crystal; symmetry; system; functional; remark; result
Ir₂GeTe; Pmc2₁; -; r2SCAN+rVV10; -; formation energy per atom -0.08 eV/atom
Nb₄Ti₄Pb₃Ba₄O₂₄; P4̄3m; (310)-oriented surface; r2SCAN; -; surface energy 1.06 J/m2
vanadyl molybdate; P4/n; -; r2SCAN+U+rVV10; -; formation energy per atom -2.13 eV/atom
Zr₄O₅N₂; Aea2; (100)-oriented surface; r2SCAN; -; surface energy 1.48 J/m2
GeB₄O₇; Pmn2₁; start: r²SCAN, carriers: holes; G0W0 from r2SCAN, with spin-orbit coupling where it matters, at 300 K; -; G0W0 hole density-of-states effective mass 2.31 m0
OsLa₃; R3̄c; -; r2SCAN; -; "crystal density 7.09 g/cm³; energy relative to the most stable decomposition products 45 meV atom⁻¹; cohesive energy 5.10 eV/atom; density of states at the Fermi level 0.81 per eV per atom"
Cs₄Si₄Te₃Se₇; P2₁3; -; r2SCAN+rVV10; -; formation energy per atom -0.85 eV/atom
Os7RhSi8; R3; -; r2SCAN, at 300 K with vibrations; -; vibrationally corrected r²SCAN volume at 300 K 13.49 Å3/atom
Ti5MoGa2H2; P4/mmm; -; r2SCAN; -; "maximum on-site magnetic moment 0.23 Bohr magnetons; magnetic polarization J 0.08 T; magnitude of the spin polarisation of the Fermi-level density of states 25 %"
MoWTiO₈; P2₁; -; HSE06, on the structure from r2SCAN+rVV10, of the electrons alone, at long wavelengths; -; "optical birefringence from the HSE06 hybrid functional 0.189; refractive index from the HSE06 hybrid functional 2.338"
Zr₂CN; P6₃/mmc; -; r2SCAN, for the best-conducting or the mean polarisation; above a zero of ε1 at 1.79 eV that is too damped to count; first plasmon energy E_p (best-conducting or mean polarisation) 14.37 eV
Pd₆Ni₂Fe₃Si₂; I4̄3m; -; r2SCAN; -; K_0 191 GPa
LaNiSi; I41md; (112) surface, no spin; r2SCAN; -; surface energy 1.11 J/m2
K₆Ta₃Nb₃O₂₄B₄; Pm; -; r2SCAN; -; "shear modulus 56 GPa; modulus of elasticity 149 GPa"
AgCuZnSiTe4; I-4; temperature: 900, bands: hse06, carriers: holes, doping: 19; strained cells' stresses (r2SCAN+rVV10); -; longitudinal elastic constant supplied to AMSET 85 GPa
SnBeRb₂Te₄; Fddd; -; r2SCAN+rVV10; -; net magnetization 0.00 μB per atom